rhombohedral Sb (0001)/trigonal La<sub>2</sub>O<sub>3</sub> (0001) interface; r2SCAN+rVV10; shortest interatomic distance across the interface 3.19 Å; interface dipole potential step ΔV 0.362 eV
hexagonal Ti (0001)/monoclinic HfZrO<sub>4</sub> (001) [ferroelectric hafnia (100)] interface, fit 3; r2SCAN+rVV10; shortest interatomic distance across the interface 1.98 Å; interface dipole potential step ΔV 0.617 eV
Im-3m Na(110) on F-43m YPtSb(110), fit 2; r2SCAN+rVV10; shortest interatomic distance across the interface 2.90 Å; interface dipole potential step ΔV -0.704 eV
hexagonal YSi<sub>2</sub> (11-20)/wurtzite-stannite Cu<sub>2</sub>ZnSiS<sub>4</sub> (010) interface; r2SCAN+rVV10; shortest interatomic distance across the interface 2.29 Å; interface dipole potential step ΔV -0.240 eV